Calculations on an O atom (bonded to 4 Ga; to 3 Ga without the defect; 2.36 Å from the defect) at interstitial H (charge -1; as H on metal; nearest metals Ga at 1.7 Å, Ga at 1.8 Å, Ga at 2.6 Å, Ga at 2.9 Å and Ga at 3.2 Å) in amorphous-phase Ga₂O₃ with DFT (r2SCAN) (remark: such values missed their lab check; a learned potential made the glass; usually not the lowest form at this charge) yield a C_Q(¹⁷O) of 5.22 MHz and an asymmetry parameter of the nuclear quadrupole interaction of 0.52.
With LAK on r2SCAN geometries, we obtain for an O atom (bonded to 2 In, 1 Ga and 1 Zn; 2.85 Å from the defect) at an O vacancy with two H 3.6 and 3.9 Å away (charge +2; as one H on metal and a hydroxyl; the missing O was bonded to 1 In and 3 Zn; the metals nearest to the vacant site are Zn at 1.7 Å, Zn at 2.2 Å, Zn at 2.2 Å, In at 2.5 Å and Zn at 3.0 Å) in amorphous phase of In-Ga-Zn-O with 2:1:3 cation stoichiometry (remark: such values missed their lab check; a learned potential made the glass) a C_Q(¹⁷O) of 1.29 MHz.